Calculated properties

Within DFT-PBEsol, rock salt columbium carbide(001) (t_film = 11.1 Å) is found to have a mean NN distance of 2.170 Å, a vertical distance between the film's topmost and bottommost nuclei of 9.010 Å and a shortest interatomic distance of 2.089 Å.